MnIr₃ (#187) was studied in PBEsol+DMFT, where its largest lasting moment of a d shell in the paramagnet equals 0.561 μB, its largest instantaneous moment of a d shell equals 2.189 μB and its mass enhancement of the quasiparticles equals 1.244. A neutral Fe vacancy (site 3 of 5) in Fe5Co3B8 (Pm) (32-atom cell) was studied in PBEsol+DMFT, where its largest lasting moment of a d shell in the paramagnet equals 0.805 μB and its largest instantaneous moment of a d shell equals 1.858 μB. Within PBEsol+DMFT, a MnCoSn₄(1 0 0) slab (#97) (film 6.4 angstroms in thickness) is found to have a largest lasting moment of a d shell in the paramagnet of 3.082 μB and a largest instantaneous moment of a d shell of 3.301 μB. Within PBEsol+DMFT, a cobalt-on-rhodium substitution (Co_Rh) (site 2 of 2) in Ru₃Rh (#187) (16.7% Co substitution) is found to have a largest lasting moment of a d shell in the paramagnet of 0.596 μB and a largest instantaneous moment of a d shell of 1.665 μB. La₃RhIn₄ (#229) was studied in PBEsol+DMFT, where its largest lasting moment of a d shell in the paramagnet equals 0.294 μB, its largest instantaneous moment of a d shell equals 1.234 μB and its mass enhancement of the quasiparticles equals 1.124. NiB₂SiO₆ (#148) was studied in PBEsol+DMFT, where its largest lasting moment of a d shell in the paramagnet equals 1.890 μB and its largest instantaneous moment of a d shell equals 1.918 μB. The neutral antimony vacancy (V_Sb) in CrPt₆Sb (#123) (32-atom supercell) was studied in PBEsol+DMFT, where its largest lasting moment of a d shell in the paramagnet equals 3.726 μB and its largest instantaneous moment of a d shell equals 3.920 μB. Within PBEsol+DMFT, RuRhPt₂Al₄ (#99) is found to have a largest lasting moment of a d shell in the paramagnet of 0.059 μB, a largest instantaneous moment of a d shell of 1.352 μB and a mass enhancement of the quasiparticles of 1.056. Within PBEsol+DMFT, Pt substituting for Fe in MnZnFe4O8 (F-43m) (1 in 8) is found to have a largest lasting moment of a d shell in the paramagnet of 4.804 μB and a largest instantaneous moment of a d shell of 4.824 μB. La₂TiZnBi₂O₂ (#115) was studied in PBEsol+DMFT, where its largest lasting moment of a d shell in the paramagnet equals 0.640 μB, its largest instantaneous moment of a d shell equals 1.795 μB and its mass enhancement of the quasiparticles equals 1.436. Within PBEsol+DMFT, PbSnRu₂O₆ (#146) is found to have a largest lasting moment of a d shell in the paramagnet of 0.777 μB and a largest instantaneous moment of a d shell of 1.423 μB. Within PBEsol+DMFT, an YFeAl₄(0 0 1) slab (#51) (film 20.0 angstroms in thickness) is found to have a largest lasting moment of a d shell in the paramagnet of 0.538 μB, a largest instantaneous moment of a d shell of 1.756 μB and a mass enhancement of the quasiparticles of 1.252.